DFT results

bilayer Sb2S2O by r2SCAN+rVV10 (remark: this method failed a lab check: normal stiffness) => normal stiffness 77.3 GPa/nm
Ba2PCl(10-14) (R-3m)/Sc2Si2O7(010) (C2/m) interface by r2SCAN+rVV10 with HSE06 band edges => valence offset (film less substrate) 3.66 eV, conduction offset (film less substrate) -0.910 eV
NaBr(100) (Fm-3m) deposited on AlSb(110) (F-43m) by r2SCAN+rVV10 => work of separation 0.289 J/m², shortest distance across 2.58 Å, interface dipole -1.37 eV
Cmcm CsCuO(100) on R-3c Ga2O3(01-12) by r2SCAN+rVV10 => work of separation 0.885 J/m², shortest distance across 1.90 Å, interface dipole -1.94 eV